Simulation summary

Crystal  Symmetry  Case  Theory  Result
CsBrF2  P63/mmc  -  hybrid DFT (HSE06)  elastic constant C44 -0.25 GPa
K3SbS2Se2  Fmm2  -  MN15-L  electron band mass 0.46 m_0
HfTa2WO10  P4mm  +3.6% shear strain between [110] and [001]  DD-RSH-CAM  calculated E_g^dir 4.542 eV
Ba3CaTa2O9  P-3m1  -  DFT (PBEsol)  cell volume per atom 14.5 Å³ per atom